Computed values

Task: estimate the ωB97M-V/SMD//B3LYP-D4 result for the second intermediate minimum on the reaction profile for Si–N scission by H2F3⁻ in the water-solvated silicon nitride model cluster Si(NH2)(OH)2-N(SiH3)2 (3 further explicit waters, etchant at 1 mol/L, associative path; at this point: adduct).
Answer: Wiberg bond order (WBO) of the silicon–nitrogen bond to the leaving group 0.58, central Si atomic charge (IAO) 1.84 e and q_IAO(leaving N) -1.33 e

Q: What does ωB97M-V/SMD//B3LYP-D4 give for the first transition state for breaking the Si-N bond of the cluster Si(OH)3-NHSiH3 (modelling silicon nitride) by acid hydrolysis with H3O⁺ in water (1 further explicit water, etchant at 1 mol/L, associative path; at this point: Si-O forms)?
A: The Wiberg bond order (WBO) of the silicon–nitrogen bond to the leaving group is 0.52, the central Si atomic charge (IAO) is 1.89 e, the q_IAO(leaving N) is -0.94 e and the Wiberg bond order (WBO) of the forming silicon–oxygen bond is 0.19.

Q: What does ωB97M-V/SMD//B3LYP-D4 give for the third transition structure of water cleaving the Si-N bond of SiF3-NHSi(CH3)3 (SiCN cluster model) in aqueous solution (3 further explicit waters, in pure water, associative path; at this point: H transfer)?
A: The Wiberg bond order (WBO) of the silicon–nitrogen bond to the leaving group is 0.66, the central Si atomic charge (IAO) is 1.96 e and the q_IAO(leaving N) is -1.10 e.

Task: estimate the ωB97M-V/SMD//B3LYP-D4 result for the third intermediate in the aqueous cleavage of the Si-N bond of Si(NH2)2(OH)-NHSiH3 (a cluster model of silicon nitride) by HF2⁻ (4 further explicit waters, etchant at 1 mol/L, associative path; at this point: adduct).
Answer: Wiberg bond order (WBO) of the silicon–nitrogen bond to the leaving group 0.36, central Si atomic charge (IAO) 1.81 e, q_IAO(leaving N) -0.96 e and WBI(Si–F, new bond) 0.49

Q: What does ωB97M-V/SMD//B3LYP-D4 give for the second transition state for Si-N bond cleavage in the silicon nitride cluster model Si(OH)3-NH2 by HF in water (6 further explicit waters, etchant at 1 mol/L, associative path; at this point: Si-N breaks and H transfer)?
A: The Wiberg bond order (WBO) of the silicon–nitrogen bond to the leaving group is 0.18, the central Si atomic charge (IAO) is 1.95 e and the q_IAO(leaving N) is -0.82 e.

Q: What does ωB97M-V/SMD//B3LYP-D4 give for transition state 3 for aqueous-phase rupture of the Si–N bond by OH⁻ in a SiF3-N(SiH3)2 cluster representing silicon nitride (6 further explicit waters, etchant at 1 mol/L, associative path; at this point: 3 H transfers)?
A: The Wiberg bond order (WBO) of the silicon–nitrogen bond to the leaving group is 0.50, the central Si atomic charge (IAO) is 1.88 e and the q_IAO(leaving N) is -1.29 e.

Q: What does ωB97M-V/SMD//B3LYP-D4 give for the transition state in the aqueous cleavage of the Si-N bond of Si(OH)3-NHSiH3 (a cluster model of silicon nitride) by water (no further explicit waters, etchant at 1 mol/L, direct path with no adduct; at this point: Si-O forms and Si-N breaks)?
A: The Wiberg bond order (WBO) of the silicon–nitrogen bond to the leaving group is 0.15, the central Si atomic charge (IAO) is 1.84 e, the q_IAO(leaving N) is -0.99 e and the Wiberg bond order (WBO) of the forming silicon–oxygen bond is 0.37.

Task: estimate the ωB97M-V/SMD//B3LYP-D4 result for the fourth transition state in the aqueous cleavage of the Si-N bond of Si(NH2)F2-NHSiH3 (a cluster model of silicon nitride) by water (helped by NH3) (3 further explicit waters, etchant at 1 mol/L, associative path; at this point: H transfer).
Answer: Wiberg bond order (WBO) of the silicon–nitrogen bond to the leaving group 0.59, central Si atomic charge (IAO) 1.85 e and q_IAO(leaving N) -1.17 e

Task: estimate the ωB97M-V/SMD//B3LYP-D4 result for the first intermediate in the aqueous cleavage of the Si-N bond of Si(NH2)F2-N(SiH3)2 (a cluster model of silicon nitride) by HF with HCl (3 further explicit waters, etchant at 1 mol/L, its parts already together, associative path; at this point: adduct).
Answer: Wiberg bond order (WBO) of the silicon–nitrogen bond to the leaving group 0.79, central Si atomic charge (IAO) 1.95 e and q_IAO(leaving N) -1.32 e

Q: What does ωB97M-V/SMD//B3LYP-D4 give for the third transition state in the aqueous cleavage of the Si-N bond of Si(CH3)(NH2)2-NHSiH3 (a cluster model of SiCN) by HF with HCl (3 further explicit waters, etchant at 1 mol/L, its parts already together, associative path; at this point: H transfer)?
A: The Wiberg bond order (WBO) of the silicon–nitrogen bond to the leaving group is 0.65, the central Si atomic charge (IAO) is 1.71 e and the q_IAO(leaving N) is -1.08 e.

Task: estimate the ωB97M-V/SMD//B3LYP-D4 result for the second transition state for breaking the Si-N bond between Si(NH2)2(OH) and NH2 by the HF2⁻ anion with the NH4⁺ cation in water, in a cluster model of silicon nitride (3 further explicit waters, etchant at 1 mol/L, its parts already together, associative path; at this point: Si-N breaks).
Answer: Wiberg bond order (WBO) of the silicon–nitrogen bond to the leaving group 0.08, central Si atomic charge (IAO) 1.88 e and q_IAO(leaving N) -0.86 e

Q: What does ωB97M-V/SMD//B3LYP-D4 give for the second transition state in the aqueous cleavage of the Si-N bond of Si(NH2)2-NH in the ring Si(NH2)2NH(SiH2NH) (a cluster model of silicon nitride) by water (helped by H3PO4) (3 further explicit waters, etchant at 1 mol/L, associative path; at this point: H transfer)?
A: The Wiberg bond order (WBO) of the silicon–nitrogen bond to the leaving group is 0.60, the central Si atomic charge (IAO) is 1.71 e and the q_IAO(leaving N) is -1.18 e.

Q: What does ωB97M-V/SMD//B3LYP-D4 give for the fifth intermediate in the aqueous cleavage of the Si-N bond of Si(NHSiH3)F2-NHSiH3 (a cluster model of silicon nitride) by HF with HCl (3 further explicit waters, etchant at 1 mol/L, its parts already together, associative path; at this point: adduct)?
A: The Wiberg bond order (WBO) of the silicon–nitrogen bond to the leaving group is 0.45, the central Si atomic charge (IAO) is 1.91 e, the q_IAO(leaving N) is -0.92 e and the WBI(Si–O, new bond) is 0.54.

Task: estimate the ωB97M-V/SMD//B3LYP-D4 result for TS3 for NH3-assisted Si–N hydrolysis of Si(OH)2F-NHSiH3 (Si3N4 cluster model) in water (3 further explicit waters, etchant at 1 mol/L, associative path; at this point: Si-N breaks).
Answer: Wiberg bond order (WBO) of the silicon–nitrogen bond to the leaving group 0.22, central Si atomic charge (IAO) 1.92 e and q_IAO(leaving N) -0.98 e

Task: estimate the ωB97M-V/SMD//B3LYP-D4 result for the fourth transition state in the aqueous cleavage of the Si-N bond of Si(OH)F2-NHSiH3 (a cluster model of silicon nitride) by F⁻ with NH4⁺ (3 further explicit waters, etchant at 1 mol/L, its parts already together, associative path; at this point: Si-N breaks).
Answer: Wiberg bond order (WBO) of the silicon–nitrogen bond to the leaving group 0.25, central Si atomic charge (IAO) 1.99 e and q_IAO(leaving N) -0.97 e

Task: estimate the ωB97M-V/SMD//B3LYP-D4 result for the first intermediate in the aqueous cleavage of the Si-N bond of Si(OSi(OH)3)(OH)2-NHSiH3 (a cluster model of nitride with silica on it) by OH⁻ with N(CH3)4⁺ (3 further explicit waters, etchant at 1 mol/L, its parts already together, associative path; at this point: adduct).
Answer: Wiberg bond order (WBO) of the silicon–nitrogen bond to the leaving group 0.68, central Si atomic charge (IAO) 1.82 e and q_IAO(leaving N) -1.16 e